L12 Al3Sc (Pm-3m), Cr(Al)
functional: DFT (PBEsol)
remark: not checked against measurements
slope of the formation energy with tensile strain under uniaxial stress along [100] (maximum over orientations): 3 meV/%